[r2SCAN] monoclinic Ra2AmF8 [C2/m]: mean Bader basin volume (Ra) = 26.0 Å³, mean Bader basin volume (Am) = 15.3 Å³, mean Bader basin volume (F) = 14.4 Å³
[r2SCAN] monoclinic CrMnB [C2/m]: elastic constant (C46) = -17.8 GPa